Simulation summary

Q: What does DFT-LDA give for Sc4RuPd2Zn [R-3m, no. 166] (remark: doubtful: it includes the strain energy of another functional's geometry)?
A: The formation enthalpy is -0.70 eV per atom.

Task: estimate the GGA-PBEsol result for Cr5Mo4Fe [P4/mmm, no. 123].
Answer: formation enthalpy 0.11 eV per atom

Q: What does MACE-MPA-0 (machine-learned potential) give for Zr2Ni4GaSb [P-3m1, no. 164]?
A: The formation enthalpy is -0.59 eV per atom.

Task: estimate the PET-OMAD-S (machine-learned potential) result for In4Al3N4Sb3 [R3m].
Answer: formation enthalpy -0.04 eV per atom

Task: estimate the MACE-MPA-0 (machine-learned potential) result for VRh2Ga [I4/mmm].
Answer: formation enthalpy -0.57 eV per atom

Q: What does GGA-PBEsol give for PuGa3 [Pm-3m, no. 221]?
A: The formation enthalpy is -0.53 eV per atom.

Task: estimate the optB88-vdW result for BaAg2GeS3Se [P2_1, no. 4] (remark: doubtful: it includes the strain energy of another functional's geometry).
Answer: formation enthalpy -0.91 eV per atom

Q: What does r2SCAN meta-GGA give for BaRu2SnO6 [P4/mmm, no. 123]?
A: The formation enthalpy is -1.52 eV per atom.

Task: estimate the DFT-LDA result for FeCdSi5 [Ama2, no. 40] (remark: doubtful: it includes the strain energy of another functional's geometry).
Answer: formation enthalpy 0.10 eV per atom

Q: What does PET-OMat-S (machine-learned potential) give for RuCuPtAl [F-43m]?
A: The formation enthalpy is -0.16 eV per atom.

Task: estimate the HSE06 hybrid DFT result for Pb2H3Br [P-3m1] (remark: doubtful: it includes the strain energy of another functional's geometry).
Answer: formation enthalpy 0.11 eV per atom

Q: What does optB88-vdW give for Zr10NbW [P-1, no. 2] (remark: doubtful: it includes the strain energy of another functional's geometry)?
A: The formation enthalpy is 0.05 eV per atom.

Task: estimate the SevenNet-l3i5 (machine-learned potential) result for YSc2As3 [I4/mmm, no. 139].
Answer: formation enthalpy -1.41 eV per atom

Q: What does r2SCAN meta-GGA give for Cs3CrO8 [I-42m]?
A: The formation enthalpy is -1.28 eV per atom.

Task: estimate the PET-MAD-S 1.6 (machine-learned potential) result for HfW2Se4Te2 [P3m1, no. 156] (remark: doubtful: it includes the strain energy of another functional's geometry).
Answer: formation enthalpy -0.56 eV per atom

Q: What does r2SCAN meta-GGA give for HfWO4 [P4/nmm]?
A: The formation enthalpy is -2.67 eV per atom.